DFT results

rev-vdW-DF2 gives Sn2MnTe4 in R-3m a theoretical band gap of 0.0 eV.
HSE06 hybrid DFT gives LaYO3 in Imma (-1% (100) biaxial strain) a theoretical band gap of 5.4 eV.
r2SCAN meta-GGA predicts that TaTiCo6 in Pmm2 (-2% (001) biaxial strain) (remark: doubtful) has a theoretical band gap of 0.0 eV.
HSE06 hybrid DFT predicts that Ta3RhFe2Al3 in P-62m (same cell size and shape as Hf3RhFe2Al3) has a theoretical band gap of 0.0 eV.